HISS+SOC predicts that Zn₂HfZrN₄ (P2/m) has a theoretical bandgap of 2.9 eV.
r2SCAN gives rutile vanadium(IV) oxide (P4₂/mnm) (uniaxial strain ε = -1.2% along [110]) an a-axis length of 4.517 Å, a cell parameter along the c axis of 2.848 Å, a calculated density of 4.742 g cm⁻³, an average distance from each atom to its closest neighbor of 1.910 Å, a shortest center-to-vertex distance in the O coordination polyhedron of 1.905 Å and a maximum first-shell bond length around oxygen of 1.928 Å. In the lab, unstrained VO2 (rutile, P42/mnm) shows a = 4.555, c = 2.851 Å (metallic phase, above 340 K transition) and a density of 4.67 g/cm³.
HSE03 gives Hf₃Pb (Pm-3n) a density of states N(E) averaged over approximately E_F ± 0.2 eV of 1.005 states/eV per atom.
PBEsol predicts that MnCd₂Bi₃S₆ (C2/m) (remark: not the ground state) has a theoretical bandgap of 0.0 eV.
r²SCAN+SOC gives FePd₂Ni (P2/m) a density of states N(E) averaged over approximately E_F ± 0.2 eV of 0.737 states/eV per atom, a largest single-site spin moment (m_max) of 3.280 Bohr magnetons and a largest single-atom μ_orb (magnitude) of 0.053 Bohr magnetons.
r²SCAN+D3(BJ) gives C₁₀H₁₀F₆ClN₂P (C2/m) (shear strain of +3% between the [100] and [010] directions) (remark: doubtful) an electron effective mass of 3.50 m_0.
r²SCAN+rVV10 gives V₂Re₂STe₇ (P3m1) a density of states N(E) averaged over approximately E_F ± 0.4 eV of 0.450 states/eV per atom, a spin polarization P close to the Fermi level of 57.17 % and a largest single-site spin moment (m_max) of 1.377 Bohr magnetons.
vdW-DF-cx gives Cu3VSe4 (Imm2) a density of states N(E) averaged over approximately E_F ± 0.4 eV of 0.425 states/eV per atom.
r2SCAN gives RuAl₂ (Fddd) (uniaxial strain ε = +3.6% along [010]) a V/N of 14 Å³/atom.
ADP (force field) gives TaCu₅ (P4/mmm) a V/N of 13 Å³/atom.
r2SCAN predicts that Ag₂MgGeS₂Se₂ (Fmm2) has a ΔE_f of -0.6 eV atom⁻¹.
SevenNet-l3i5 (machine-learned potential) predicts that rhombohedral samarium oxide fluoride has a ΔE_f of -3.9 eV atom⁻¹.
r2SCAN predicts that Ga₄AlAsN₆ (R3) has a V/N of 12 Å³/atom.
HSE06 predicts that Sr4SSe3 (P4/mmm) has a V/N of 30 Å³/atom.
revPBE0 gives Ag₂CdZn₃Ga₂S₈ (P1) (under an applied pressure of 6 GPa) a theoretical E_g (direct) of 3.720 eV.
r2SCAN predicts that CoCd2 (Fddd) has an a-axis length of 5.287 Å, a unit-cell parameter b of 8.834 Å, a cell parameter along the c axis of 18.39 Å, a calculated density of 8.779 g cm⁻³ and an average distance from each atom to its closest neighbor of 2.655 Å.